{"compound": "C10H6I2N2O4", "space_group": "P-1, #2", "method": "rVV10", "remark": "doubtful", "m_e* [m_e]": 4.07}
{"compound": "Sc2SeTe2", "space_group": "R3m, #160", "system": "-1.2% biaxial strain in the (0001) plane", "method": "r²SCAN+rVV10", "m_e* [m_e]": 0.51}
{"compound": "B2S2O9", "space_group": "C2", "system": "+1.5% biaxial strain in the (001) plane, other dimensions held", "method": "r²SCAN+D3(BJ)", "m_e* [m_e]": 0.64}
{"compound": "C10H4F2O2Se", "space_group": "Pnma, #62", "method": "r²SCAN+D3(BJ)", "m_e* [m_e]": 2.59}
{"compound": "CeNF", "space_group": "R-3m, #166", "method": "HSE06", "remark": "doubtful", "m_e* [m_e]": 4.65}
{"compound": "CsNaZnS2", "space_group": "C2/c, #15", "system": "-1.5% uniaxial strain along [100]", "method": "r²SCAN", "m_e* [m_e]": 0.28}
{"compound": "NaBeBi", "space_group": "P4/nmm", "method": "r²SCAN", "remark": "doubtful: two programs disagree under PBEsol", "m_e* [m_e]": 0.31}
{"compound": "YBrClI", "space_group": "P-1, #2", "system": "-1% uniaxial strain along [010]", "method": "r²SCAN+D3(BJ)", "remark": "doubtful", "m_e* [m_e]": 1.31}
{"compound": "TlGaF6", "space_group": "R-3", "system": "+3% biaxial strain in the (0001) plane", "method": "r²SCAN", "m_e* [m_e]": 0.57}
{"compound": "CsLi2Cl3", "space_group": "P-4m2", "method": "LDA", "m_e* [m_e]": 0.64}
{"compound": "Ca2Al2S2Se3", "space_group": "P-3m1, #164", "method": "rev-vdW-DF2", "m_e* [m_e]": 0.21}
{"compound": "RbNiO6I", "space_group": "P312, #149", "method": "GGA-PBEsol", "remark": "doubtful: two programs disagree under PBEsol", "m_e* [m_e]": 2.88}
{"compound": "CdZnTiSe4", "space_group": "I-4, #82", "method": "HSE06", "remark": "doubtful", "m_e* [m_e]": 0.64}
{"compound": "CH3Br", "space_group": "P21/c, #14", "system": "on the lattice of CH3Cl", "method": "SOGGA11", "m_e* [m_e]": 2.02}
{"compound": "In3AlP3As", "space_group": "P3m1", "system": "-2.25% biaxial strain in the (0001) plane, other dimensions held", "method": "r²SCAN+D4", "remark": "doubtful", "m_e* [m_e]": 0.12}
{"compound": "Ge2SeTe", "system": "sheet", "method": "LDA", "remark": "doubtful", "m_e* [m_e]": 0.32}
{"compound": "CsTlCu2F4", "space_group": "I222, #23", "method": "r²SCAN", "m_e* [m_e]": 1.25}
{"compound": "Mg3SiS2F6", "space_group": "P-3m1, #164", "method": "MS0", "m_e* [m_e]": 0.36}
{"compound": "SrSnHf2O6", "space_group": "R3", "method": "r²SCAN", "remark": "doubtful", "m_e* [m_e]": 1.23}
{"compound": "SrCaPd2O6", "space_group": "Amm2", "system": "-2.4% uniaxial strain along [010]", "method": "LAK", "remark": "doubtful", "m_e* [m_e]": 1.39}
{"compound": "ZrSn2S6", "space_group": "P-31c, #163", "method": "r²SCAN+D3(BJ)", "m_e* [m_e]": 0.53}
{"compound": "Ca2MgS3", "space_group": "P-3m1, #164", "method": "LDA+U", "m_e* [m_e]": 0.43}
{"compound": "Al2Se5", "space_group": "C2/m", "system": "at 4.5 GPa", "method": "LDA", "m_e* [m_e]": 0.20}
{"compound": "CdBr3", "space_group": "C2, #5", "method": "vdW-DF2", "remark": "doubtful: it relaxed to a cell whose proportions differ from the given one's by over 8%", "m_e* [m_e]": 1.06}